Calculated properties

r²SCAN predicts that an In atom (neighbours O at 2.04, 2.15, 2.18 and 2.18 Å; H at 1.80 Å; nearest metal Zn at 2.85 Å; 1.8 Å from the defect) at interstitial H (charge -1; as H on metal; nearest metals In at 1.8 Å, Ga at 2.2 Å, Ga at 2.5 Å, Ga at 2.7 Å and In at 2.8 Å) in In-Ga-Zn oxide (amorphous, 1:4:1 metal atomic ratio) (remark: not checked against measurements; a learned potential made the glass; usually not the lowest form at this charge; includes a lasting rearrangement of the glass; without the cell's charged background, about 0.2 eV higher per unit of positive charge; with the core hole its sign may differ) has an initial-state indium 1s core-electron binding energy minus its mean value in the film without defects of -0.32 eV and a ΔEB(In 1s, initial state) with respect to the same site in the defect-free cell of 0.03 eV.
r²SCAN gives an In atom (bonded to 6 O; 3.92 Å from the defect) at an O vacancy holding one H (charge -1; as H on metal; the missing O was bonded to 2 In and 1 Ga; nearest metals In at 1.6 Å, Ga at 1.8 Å, In at 2.5 Å, Ga at 3.1 Å and Ga at 3.3 Å) in amorphous In-Ga-O with In:Ga = 1:2 (remark: not checked against measurements; a learned potential made the glass; metals trap two of the electrons, and in HSE06 such forms are almost never as stable as charge +1; without the cell's charged background, about 0.2 eV higher per unit of positive charge; with the core hole its sign may differ) an initial-state indium 1s core-electron binding energy minus its mean value in the film without defects of -0.50 eV and a ΔEB(In 1s, initial state) with respect to the same site in the defect-free cell of 0.00 eV.